HSE06@PBE predicts that In2AlSb3 (P3m1) has a calculated largest energy gap near the Fermi level of 1.052 eV and a calculated occupied-unoccupied gap of 1.052 eV. PBE0 predicts that sulfur at the chlorine position in Li2ZnCl4 (lithium tetrachlorozincate) (I41/amd) (1 in 16) (remark: doubtful) has a calculated largest energy gap near the Fermi level of 3.830 eV, a net spin magnetic moment per cell of 1 μB and a largest local spin magnetic moment μ_spin of 0.525 μB. DFT (PBE) predicts that CsRbGeF6 (F-43m) has a calculated largest energy gap near the Fermi level of 5.956 eV and a calculated occupied-unoccupied gap of 5.956 eV. HSE06@PBE gives nitrogen at the oxygen position (site 3 of 3) in HfSn3O8 (C2/m) (12.5% N) a calculated largest energy gap near the Fermi level of 2.869 eV, a calculated occupied-unoccupied gap of 2.869 eV, a net spin magnetic moment per cell of 1 μB and a largest local spin magnetic moment μ_spin of 0.314 μB. PBEsol+D3(BJ) gives Al2AsP (P3m1) a calculated largest energy gap near the Fermi level of 1.110 eV and a calculated occupied-unoccupied gap of 1.110 eV. HSE06@PBE gives a neutral vacant sulfur site (site 2 of 3) in a sheet of WSSe (27-atom cell) a calculated largest energy gap near the Fermi level of 1.675 eV and a calculated occupied-unoccupied gap of 1.675 eV. HSE06@PBE predicts that a neutral tellurium antisite on the selenium site (next to 1 Mo and 2 W) in WMo3Se2Te6 (Pm) (24-atom cell) has a calculated largest energy gap near the Fermi level of 1.128 eV and a calculated occupied-unoccupied gap of 1.128 eV. mBJ predicts that B3 beryllium sulfide has a calculated largest energy gap near the Fermi level of 4.365 eV and a calculated occupied-unoccupied gap of 4.365 eV. In experiments on it, the band gap is 5.5 eV.